Calculated properties

With r2SCAN+rVV10, we obtain for a cluster of 3 Cu atoms on a single layer of 1T-SnS2 (most stable three-dimensional or standing geometry) a shortest Cu-Cu distance within the cluster of 2.31 Å, a shortest distance to a surface S atom of 2.18 Å, a net Bader charge on the cluster of 0.97 e, a net Hirshfeld spin moment on the cluster of 0.0 μB and an adhesion energy against the free cluster frozen in this shape (positive if bound) of 4.17 eV.
With r2SCAN+rVV10, we obtain for a 2-atom Cu cluster on hydroxylated α-Al2O3(0001), with 15.3 bridging OH per nm² (most stable three-dimensional or standing geometry) a shortest Cu-Cu distance within the cluster of 2.20 Å, a shortest distance to a surface O atom of 1.92 Å, a net Bader charge on the cluster of -0.04 e, a net Hirshfeld spin moment on the cluster of 0.0 μB and an adhesion energy against the free cluster frozen in this shape (positive if bound) of 1.63 eV.
With PBEsol, we obtain for copper cluster (n = 3) on a bare TaN(100) substrate in the distorted cubic phase (most stable of the structures adsorbed flat) (remark: a soft, vacancy-free slab, unlike the real crystal) a shortest Cu-Cu distance within the cluster of 2.37 Å, a shortest distance to a surface N atom of 1.99 Å, a net Bader charge on the cluster of -0.27 e, a net Hirshfeld spin moment on the cluster of 0.0 μB and an adhesion energy against the free cluster frozen in this shape (positive if bound) of 5.41 eV.
Calculations on Cu_4 cluster adsorbed on Ti(0001) (most stable of the structures adsorbed flat) with PBEsol (remark: the program warned about an electronic state; the slab's magnetism may be an artefact) yield a shortest Cu-Cu distance within the cluster of 2.51 Å, a shortest distance to a surface Ti atom of 2.39 Å, a net Hirshfeld spin moment on the cluster of 0.0 μB and an adhesion energy against the free cluster frozen in this shape (positive if bound) of 11.32 eV.
Calculations on a 5-atom copper nucleus on the clean GaAs(110) surface (most stable three-dimensional or standing geometry) with r2SCAN+rVV10 (remark: may include a change of the surface itself; an atom lies within the surface) yield a shortest Cu-Cu distance within the cluster of 2.42 Å, a shortest distance to a surface Ga atom of 2.37 Å, a net Bader charge on the cluster of 0.61 e, a net Hirshfeld spin moment on the cluster of 0.0 μB and an adhesion energy against the free cluster frozen in this shape (positive if bound) of 10.13 eV.
With r2SCAN+rVV10, we obtain for Cu_2 cluster adsorbed on Ir(111) (most stable three-dimensional or standing geometry) a shortest Cu-Cu distance within the cluster of 2.22 Å, a shortest distance to a surface Ir atom of 2.51 Å, a net Bader charge on the cluster of 0.18 e, a net Hirshfeld spin moment on the cluster of 0.0 μB and an adhesion energy against the free cluster frozen in this shape (positive if bound) of 2.90 eV.
Calculations on the Cu_5 cluster on Mo(110) with a 1/2 ML (2×1) O overlayer in threefold hollows (most stable three-dimensional or standing geometry) with r2SCAN+rVV10 yield a shortest Cu-Cu distance within the cluster of 2.30 Å, a shortest distance to a surface O atom of 1.94 Å, a net Bader charge on the cluster of 0.39 e, a net Hirshfeld spin moment on the cluster of 0.0 μB and an adhesion energy against the free cluster frozen in this shape (positive if bound) of 7.45 eV.
With r2SCAN+rVV10, we obtain for a 5-atom Cu cluster on α-cristobalite SiO2(101) with 4.9 NH2 per nm² (lowest heaped or upright form) (remark: may include a change of the surface itself; the surface is metastable, as it has a lower form) a shortest Cu-Cu distance within the cluster of 2.32 Å, a shortest distance to a surface N atom of 2.01 Å, a net Bader charge on the cluster of -0.14 e, a net Hirshfeld spin moment on the cluster of 0.9 μB and an adhesion energy against the free cluster frozen in this shape (positive if bound) of 2.86 eV.
Calculations on a 4-atom copper nucleus on the clean NiAl(110) surface (most stable three-dimensional or standing geometry) with r2SCAN+rVV10 yield a shortest Cu-Cu distance within the cluster of 2.35 Å, a shortest distance to a surface Ni atom of 2.38 Å, a net Bader charge on the cluster of -0.85 e, a net Hirshfeld spin moment on the cluster of 0.0 μB and an adhesion energy against the free cluster frozen in this shape (positive if bound) of 7.89 eV.
With r2SCAN+rVV10, we obtain for Cu_5 cluster adsorbed on Pt(111) (most stable three-dimensional or standing geometry) (remark: the program warned about an electronic state) a shortest Cu-Cu distance within the cluster of 2.33 Å, a shortest distance to a surface Pt atom of 2.50 Å, a net Bader charge on the cluster of 1.03 e, a net Hirshfeld spin moment on the cluster of 0.0 μB and an adhesion energy against the free cluster frozen in this shape (positive if bound) of 10.27 eV.
With r2SCAN+rVV10, we obtain for a 3-atom Cu cluster on monolayer h-BN (lowest heaped or upright form) a shortest Cu-Cu distance within the cluster of 2.26 Å, a shortest distance to a surface N atom of 2.00 Å, a net Bader charge on the cluster of 0.00 e, a net Hirshfeld spin moment on the cluster of 0.9 μB and an adhesion energy against the free cluster frozen in this shape (positive if bound) of 1.27 eV.
Calculations on a 3-atom Cu cluster on the bare, p(2×2)-reconstructed Ge(100) surface with buckled dimers (most stable three-dimensional or standing geometry) with r2SCAN+rVV10 (remark: may include a change of the surface itself; an atom lies within the surface) yield a shortest Cu-Cu distance within the cluster of 2.52 Å, a shortest distance to a surface Ge atom of 2.37 Å, a net Bader charge on the cluster of 0.28 e, a net Hirshfeld spin moment on the cluster of 0.0 μB and an adhesion energy against the free cluster frozen in this shape (positive if bound) of 7.01 eV.
Calculations on Cu_2 cluster on monolayer MoSe2 (most stable three-dimensional or standing geometry) with r2SCAN+rVV10 yield a shortest Cu-Cu distance within the cluster of 2.22 Å, a shortest distance to a surface Se atom of 2.37 Å, a net Bader charge on the cluster of 0.11 e, a net Hirshfeld spin moment on the cluster of 0.0 μB and an adhesion energy against the free cluster frozen in this shape (positive if bound) of 1.61 eV.
Calculations on Cu_3/Si(100)-(2×1) with each dimer capped by one OH and one H, all OH groups lying along one side of the row (most stable three-dimensional or standing geometry) with r2SCAN+rVV10 (remark: an atom lies within the surface) yield a shortest Cu-Cu distance within the cluster of 2.28 Å, a shortest distance to a surface H atom of 1.66 Å, a net Bader charge on the cluster of 0.16 e, a net Hirshfeld spin moment on the cluster of 0.0 μB and an adhesion energy against the free cluster frozen in this shape (positive if bound) of 3.98 eV.
Calculations on Cu_5 cluster on the clean Ti-terminated TiN(111) surface (most stable three-dimensional or standing geometry) with PBEsol (remark: the slab's magnetism may be an artefact) yield a shortest Cu-Cu distance within the cluster of 2.36 Å, a shortest distance to a surface Ti atom of 2.45 Å, a net Bader charge on the cluster of -2.27 e, a net Hirshfeld spin moment on the cluster of 0.0 μB and an adhesion energy against the free cluster frozen in this shape (positive if bound) of 10.46 eV.
With r2SCAN+rVV10, we obtain for Cu_5 cluster adsorbed on W(110) (most stable of the structures adsorbed flat) a shortest Cu-Cu distance within the cluster of 2.51 Å, a shortest distance to a surface W atom of 2.44 Å, a net Bader charge on the cluster of -1.04 e, a net Hirshfeld spin moment on the cluster of 0.0 μB and an adhesion energy against the free cluster frozen in this shape (positive if bound) of 12.89 eV.
With r2SCAN+rVV10, we obtain for a 2-atom Cu nanocluster on the clean (10-10) face of wurtzite-type ZnO (most stable of the structures adsorbed flat) a shortest Cu-Cu distance within the cluster of 2.29 Å, a shortest distance to a surface O atom of 1.91 Å, a net Bader charge on the cluster of 0.30 e, a net Hirshfeld spin moment on the cluster of 0.0 μB and an adhesion energy against the free cluster frozen in this shape (positive if bound) of 3.13 eV.
Calculations on a 3-atom copper nucleus on the clean MgO(100) surface (most stable of the structures adsorbed flat) with r2SCAN+rVV10 (remark: the flat form isn't level) yield a shortest Cu-Cu distance within the cluster of 2.28 Å, a shortest distance to a surface O atom of 1.95 Å, a net Bader charge on the cluster of -0.26 e, a net Hirshfeld spin moment on the cluster of 0.8 μB and an adhesion energy against the free cluster frozen in this shape (positive if bound) of 2.37 eV.
Calculations on a 3-atom Cu cluster on Rh(111) (lowest flat-lying form) with PBEsol yield a shortest Cu-Cu distance within the cluster of 2.48 Å, a shortest distance to a surface Rh atom of 2.49 Å, a net Bader charge on the cluster of 0.37 e, a net Hirshfeld spin moment on the cluster of 0.0 μB and an adhesion energy against the free cluster frozen in this shape (positive if bound) of 7.25 eV.
With r2SCAN+rVV10, we obtain for Cu_5 cluster on monolayer WS2 (most stable three-dimensional or standing geometry) a shortest Cu-Cu distance within the cluster of 2.31 Å, a shortest distance to a surface S atom of 2.15 Å, a net Bader charge on the cluster of 0.42 e, a net Hirshfeld spin moment on the cluster of 0.7 μB and an adhesion energy against the free cluster frozen in this shape (positive if bound) of 3.04 eV.
Calculations on a 3-atom Cu cluster on chlorinated monoclinic HfO2(-111), with 2.3 terminal Cl and 6.9 bridging Cl per nm² (minimum-energy geometry found, adsorbate–surface reaction allowed) with r2SCAN+rVV10 (remark: it reacts with the surface, and a lower structure may well be missing) yield a shortest Cu-Cu distance within the cluster of 2.35 Å, a shortest distance to a surface Cl atom of 2.19 Å, a net Bader charge on the cluster of 0.57 e, a net Hirshfeld spin moment on the cluster of 0.3 μB and an adhesion energy against the free cluster frozen in this shape (positive if bound) of 3.97 eV.
With r2SCAN+rVV10, we obtain for a 3-atom Cu cluster on bare bixbyite In2O3(111) (lowest heaped or upright form) a shortest Cu-Cu distance within the cluster of 2.28 Å, a shortest distance to a surface O atom of 1.84 Å, a net Bader charge on the cluster of 0.62 e, a net Hirshfeld spin moment on the cluster of 0.0 μB and an adhesion energy against the free cluster frozen in this shape (positive if bound) of 4.66 eV.
With r2SCAN+rVV10, we obtain for a 6-atom Cu cluster on monolayer 1T-HfS2 (lowest flat-lying form) (remark: the flat form isn't level) a shortest Cu-Cu distance within the cluster of 2.28 Å, a shortest distance to a surface S atom of 2.21 Å, a net Bader charge on the cluster of 1.28 e, a net Hirshfeld spin moment on the cluster of 0.0 μB and an adhesion energy against the free cluster frozen in this shape (positive if bound) of 5.31 eV.
Calculations on a 3-atom copper nucleus on the clean RuAl(110) surface (most stable of the structures adsorbed flat) with PBEsol yield a shortest Cu-Cu distance within the cluster of 2.47 Å, a shortest distance to a surface Ru atom of 2.39 Å, a net Bader charge on the cluster of -0.51 e, a net Hirshfeld spin moment on the cluster of 0.0 μB and an adhesion energy against the free cluster frozen in this shape (positive if bound) of 7.36 eV.